O₄SiV₂ [Fd3̄m], partner: Au(111); r2SCAN; work of adhesion Wad on Au(111) (r2SCAN) 1.65 J/m2; Wad/W_coh with Au(111) (r2SCAN) 0.96; γ_int with Au(111) (r2SCAN) 1.31 J/m2